Simulation summary

At the r2SCAN+DMFT at 600 K with a fixed double counting, paramagnetic, with an assumed rate for phonons level, ErCoSi in Pnma (remark: with mostly assumed scattering) shows a DMFT resistivity at 600 K of 120 micro-ohm cm and a DFT+DMFT thermopower S(600 K) of -2 μV K⁻¹.

At the r2SCAN+DMFT at 600 K with a fixed double counting, paramagnetic, with an assumed rate for phonons level, Fe3Te in P4/nmm (double counting: fixed, bands: r2scan, kelvin: 600) shows a DMFT resistivity at 600 K of 215 micro-ohm cm.

At the r2SCAN+DMFT at 600 K with a fixed double counting, paramagnetic, with an assumed rate for phonons level, Fe7Te6 in Cmm2 (double counting: fixed, bands: r2scan, kelvin: 600) shows a DMFT resistivity at 600 K of 406 micro-ohm cm and a S(600 K) from paramagnetic DMFT of -14 μV K⁻¹.

According to r2SCAN+DMFT at 600 K with a fixed double counting, paramagnetic, with an assumed rate for phonons, MnPdCu6 in Fm-3m (double counting: fixed, bands: r2scan, kelvin: 600) has a DMFT resistivity at 600 K of 57 micro-ohm cm.